Simulation summary

| crystal | space group | theory | result |
|---|---|---|---|
| Gd3InN | Pm-3m | r2SCAN meta-GGA | plasma frequency 2.74 eV; rms Fermi velocity 4.61 ×10⁵ m/s; resistivity times mean free path 31.9 ×10⁻¹⁶ Ω m²; spin polarisation of current 84 % |
| Ta6WMo5 | Immm | r2SCAN meta-GGA | plasma frequency 7.49 eV; rms Fermi velocity 7.70 ×10⁵ m/s; resistivity times mean free path 7.35 ×10⁻¹⁶ Ω m²; lowest plasma frequency 7.05 eV; highest plasma frequency 7.90 eV; resistivity times mean free path along best axis 6.68 ×10⁻¹⁶ Ω m² |